DFT results

Ag₂CaSiSSe₃ [Cm, #8] by PBEsol → mean distance from the Ca site to its 4 nearest neighbours 2.885 Å
CaCu2SiTe3S [Pc] by r2SCAN → mean distance from the Ca site to its 4 nearest neighbours 3.049 Å